At the r2SCAN level, a 2D form of InSbO3 in No. 148 (3 layers thick) shows a calculated lowest direct bandgap of 3.541 eV. According to rVV10, the (010) surface of PtPdTe2Se2 in Pc (6.5 Å film) has a calculated lowest direct bandgap of 0.817 eV.